First-principles data

With HSE06, we obtain for the F_O defect in hexagonal La2O3 (global-minimum configuration found for each charge state) (remark: unreliable, as a carrier is only weakly bound; not checked against measurements) a lowest of the three principal elastic dipole components, charge -1, Fermi level pinned to the VBM (positive = lattice dilation) of 3.6 eV, an intermediate principal value of the elastic dipole tensor (positive = expansive) for charge state -1, Fermi level at the VBM of 8.8 eV and an elastic dipole tensor, max. principal value (q = -1, EF at VBM, > 0 for expansion) of 9.1 eV.
With DD-r2SCAN, we obtain for the Ga_As defect in CuAu-I ordered In0.5Ga0.5As (atomically ordered alloy, global-minimum geometry for each charge state q) (remark: not checked against measurements) a lowest of the three principal elastic dipole components, charge -1, Fermi level pinned to the VBM (positive = lattice dilation) of -4.1 eV, an intermediate principal value of the elastic dipole tensor (positive = expansive) for charge state -1, Fermi level at the VBM of 3.1 eV and an elastic dipole tensor, max. principal value (q = -1, EF at VBM, > 0 for expansion) of 5.3 eV.
With HSE06, we obtain for the Cu_Hf defect in monoclinic HfO2 (global-minimum configuration found for each charge state) (remark: not checked against measurements) a lowest of the three principal elastic dipole components, charge -3, Fermi level pinned to the VBM (positive = lattice dilation) of 4.9 eV, an intermediate principal value of the elastic dipole tensor (positive = expansive) for charge state -3, Fermi level at the VBM of 8.5 eV and an elastic dipole tensor, max. principal value (q = -3, EF at VBM, > 0 for expansion) of 19.3 eV.
Calculations on N on C's site next to P on Si's site in 4H-SiC (space group P63mc) (in its lowest form at each charge) with HSE06 (remark: the pair may not be bound; not checked against measurements) yield a lowest of the three principal elastic dipole components, charge +2, Fermi level pinned to the VBM (positive = lattice dilation) of -13.1 eV, an intermediate principal value of the elastic dipole tensor (positive = expansive) for charge state +2, Fermi level at the VBM of -4.0 eV and an elastic dipole tensor, max. principal value (q = +2, EF at VBM, > 0 for expansion) of -3.7 eV.